We ran r2SCAN on HSE06 geometries on the Zr–Sc complex ($\mathrm{Zr_{Hf}}$–$\mathrm{Sc_{Hf}}$) in monoclinic HfO$_2$ (charge 0, spin 1/2, about C1 symmetry, nucleus: O with 3 Hf at 2.04 to 2.18 Å, 2.71 Å from the atom with the most spin) (remark: in a test radical the isotropic part was over 25% off the all-electron value) and found that its isotropic ¹⁷O hyperfine coupling a is -13.2 MHz and its axial ¹⁷O hyperfine coupling b (A∥ = a + 2b) is -11.7 MHz.
We ran r2SCAN on HSE06 geometries on interstitial Ta in zinc-blende GaAs (F-43m) (charge +1, spin 1, about C3v symmetry, nucleus: Ga with 4 As at 2.39 to 2.61 Å and 1 Ta at 2.52 Å, 2.52 Å from the atom with the most spin) (remark: the isotropic part lacks core polarization; in a test radical the isotropic part was over 25% off the all-electron value) and found that its isotropic ⁶⁹Ga hyperfine coupling a is -118 MHz and its axial ⁶⁹Ga hyperfine coupling b (A∥ = a + 2b) is -0.69 MHz.
We ran RPBE//rev-vdW-DF2 on the decomposition of surface-bound N$_2$O to surface-bound N$_2$ and O on Ru(0001) with 2.9 coadsorbed PF$_3$ per nm² (1.02 nm² cell) (remark: not checked against measurements) and found that its reaction energy (each species adsorbed separately) is -3.20 eV.
When an O atom (bonded to 3 Hf at 2.06 to 2.22 Å; 2.2 Å from the defect's centre; 2.2 Å into the amorphous HfO2 from the interface) at an O vacancy with added H (charge +1; 1.2 Å into the amorphous HfO2 from the interface) in a stack of HfO$_2$ on SiO$_2$ (both amorphous) is calculated with HSE06 ΔSCF (remark: atoms' shifts narrowly missed their lab check; one small model of the interface), the core-level O 1s binding-energy shift (relative to the mean line inside the amorphous HfO2 without the defect) is 0.49 eV.
We ran TASK on r2SCAN geometries on AlAs (F-43m) with C on 3.12% of the Al sites (6.8×10²⁰ cm⁻³) (periodic array of neutral dopants, at the undoped r2SCAN lattice, no spin-orbit coupling) (remark: not checked against measurements; one dopant per cell can't show mixed charge states) and found that its number of free carriers per dopant in the host's bands is 0.00.
We ran PBEsol ΔSCF on r2SCAN+rVV10 geometries on an I atom (in GeI2; bonded to Ge; one of 2 alike) of the adsorbed product of the step O-H* + O-GeI3* → (O)2GeI2* + HI (earlier: GeI4 binds at O-H and loses I as HI) on OH-terminated amorphous SiO$_2$ (4.1 OH nm⁻²) (coverage 0.69 per nm²) (remark: not checked against measurements; one small patch, and a learned potential made the glass; the surface is metastable, as it has a lower form; the product may have lower forms) and found that its core-level I 3d5/2 binding-energy shift (relative to I bonded to Ge in gaseous GeI4) is 0.06 eV.
When the vacancy–O complex ($\mathrm{v_{F}}$–$\mathrm{O_{F}}$) in cubic CaF$_2$ (in its lowest form at each charge) is calculated with HSE (remark: the supercell may bias an open shell's anisotropy; not checked against measurements), the slope of the formation energy with tensile biaxial strain in the (001) plane (charge +1, Fermi level at the valence band top, minimum over orientations) is -25 meV/%, the slope of the formation energy with tensile biaxial strain in the (001) plane (charge +1, Fermi level at the valence band top, maximum over orientations) is -19 meV/%, the slope of the formation energy with tensile strain under uniaxial stress along [110] (charge +1, Fermi level at the valence band top, minimum over orientations) is -11 meV/% and the slope of the formation energy with tensile strain under uniaxial stress along [110] (charge +1, Fermi level at the valence band top, maximum over orientations) is 1 meV/%.
When the first transition state in the aqueous oxidation of the Si-H bond of Si(SiH3)2(OH)-H (a cluster model of silicon) by H2O2 with NH3 (3 further explicit waters, etchant at 1 mol/L, its parts already together, multistep oxidation; at this point: Si-O forms and H transfer) is calculated with B3LYP-D4/C-PCM, the Si-H distance (bond to the leaving group) is 1.488 Å, the magnitude of the imaginary frequency is 740 cm-1, the Si-O distance (forming bond) is 2.648 Å and the angle between the forming bond and the bond to the leaving group is 69 degrees.
When an O atom (bonded to 2 Ga and 1 Zn; 3.20 Å from the defect) at an O vacancy (charge +2; the missing O was bonded to 1 Ga and 3 Zn; nearest metals Ga at 2.1 Å, Zn at 2.2 Å, Zn at 2.3 Å, Zn at 2.4 Å and Zn at 3.7 Å) in amorphous Ga-Zn oxide (Ga:Zn = 1:1) is calculated with LAK on r2SCAN geometries (remark: such values missed their lab check; a learned potential made the glass), the quadrupole coupling C_Q of ¹⁷O is 5.93 MHz.
We ran HSE on the O–Ti complex ($\mathrm{O_{i}}$–$\mathrm{Ti_{Si}}$) in 4H-SiC (P6$_3$mc) (in its lowest form at each charge) (remark: not checked against measurements) and found that its lowest principal value of the elastic dipole (positive if it expands the crystal) (charge -2, Fermi level at the valence band top) is 18.5 eV, its middle principal value of the elastic dipole (positive if it expands the crystal) (charge -2, Fermi level at the valence band top) is 19.7 eV and its highest principal value of the elastic dipole (positive if it expands the crystal) (charge -2, Fermi level at the valence band top) is 26.2 eV.
We ran LC-ωPBE-D3(BJ)/SMD//B3LYP-D4 on the SiF$_3$-CH$_2$Cl cluster (modelling a low-k film, as deposited or after a plasma) undergoing Si-C bond cleavage by F⁻ in water (3 further explicit waters, etchant at 1 mol/L, associative path) (remark: this method missed its lab check) and found that its Gibbs energy of the first intermediate relative to the separated reactants (adduct, 25 °C) is -20.6 kJ/mol, its Gibbs energy of the second transition state relative to the separated reactants (Si-O forms, 25 °C) is -1.2 kJ/mol, its Gibbs energy of the second intermediate relative to the separated reactants (adduct, 25 °C) is -5.6 kJ/mol, its Gibbs energy of the third transition state relative to the separated reactants (Si-C breaks and H transfer, 25 °C) is 96.5 kJ/mol and its Gibbs energy of the product complex relative to the separated reactants (25 °C) is -120.9 kJ/mol.
We ran HSE on the Sc–F complex ($\mathrm{Sc_{Hf}}$–$\mathrm{F_{O}}$) in hafnium zirconium oxide HfZrO$_4$ (Pc) (polar orthorhombic phase, Hf and Zr in alternate (001) planes, charge +1, spin 1/2, on the O site with 2 Hf and 1 Zr at a mean 2.11 Å, about C1 symmetry, nucleus: O with 2 Zr at 2.16 to 2.27 Å and 1 Sc at 2.25 Å, with the most spin) (remark: a lower, rearranged state exists) and found that its principal ¹⁷O hyperfine value (smallest in size) is 74.2 MHz, its principal ¹⁷O hyperfine value (middle in size) is 75.4 MHz, its principal ¹⁷O hyperfine value (largest in size) is -290 MHz and its core-polarization part of the isotropic ¹⁷O hyperfine coupling is 104 MHz.
When the gas-phase ion-pair formation e⁻ + Al(OH)(Me-amd)2 → Al(Me-amd)2⁺ + OH⁻ + e⁻ (Me-amd: N,N'-dimethylacetamidinato) is calculated with r2SCAN-D4//ωB97X-D3(BJ) (remark: not checked against measurements), the thermochemical threshold energy at 0 K is 7.58 eV.
We ran HSE06 on r2SCAN+rVV10 geometries on the polar Pca2₁ phase of ZrO$_2$ with 6.25 cat.% In and compensating vacancies on 1.56% of O sites (clamped to the polar phase's (111) plane at -2% biaxial strain, in its own lowest orientation, one quasi-random Zr30In2O63 cell) (remark: not checked against measurements) and found that its calculated band gap (counting any defect levels) is 5.0 eV.
When the Ni-Sn compound Ni$_3$Sn$_4$ (C2/m) (Ni3Sn4-type structure, axes b < c < a, β = 105°, in tension along [100], other stresses relaxed) is calculated with RPBE (remark: not checked against measurements), the engineering tensile strain at the peak stress is 12.1 %.
When AlH(CH$_3$)$_2$ on NiAl(110) with mixed Al/Ni termination and an iPr-dad precoverage of 1.2 per nm² (1.64 nm² cell, iPr-dad: 1,4-diisopropyl-1,4-diazabutadiene) is calculated with rev-vdW-DF2, the shortest bond from adsorbate Al to surface Ni is 2.53 Å, the shortest bond from adsorbate Al to surface Al is 2.92 Å, the shortest bond from adsorbate H to surface Ni is 1.55 Å, the Al-C bond length within the adsorbate is 2.00 Å and the Al-H bond length within the adsorbate is 1.90 Å.